Simulation summary

crystal, symmetry, functional, remark, energy of mixing from GeSi7 and SnSi7 in the I-42m structure [meV/atom]
orthorhombic ordered Sn0.0625Ge0.0625Si0.875, "Amm2, orthorhombic", r²SCANh, doubtful: it includes the strain energy of another functional's geometry, 5.075